Conduction-band electrons in tantalum diantimonide (C2/m) was studied in HSE06 + spin-orbit coupling, where its maximum PF/τ at 300 K equals 6.7 ×10¹⁰ W/(m K² s), its maximum PF/τ at 600 K equals 19 ×10¹⁰ W/(m K² s) and its maximum PF/τ at 900 K equals 27 ×10¹⁰ W/(m K² s).